First-principles data

Formula & System & Functional & Remark & Leaving-group distance d(Sn–O_lg) at the attacked Sn [Å] & Sn–H distance (attacked atom to the molecule's attacking atom) [Å] & Distance between the attacking H of the molecule and the transferred H [Å] & O···H distance (leaving atom to transferred atom) [Å] \\
\hline
vitreous ZnSnO$_{3}$ & reaction Sn-O + H2 → Sn-H + H-O of one molecule with one Sn-O bond, one representative 2.09 Å bond, the attacked tin having 6 O neighbours and the leaving O having 2 Sn and 1 Zn neighbours at 98° and 108° from the bond, pre-reaction complex & r2SCAN+rVV10 & a learned potential made the glass & 2.10 & 3.35 & 0.75 & 1.99 \\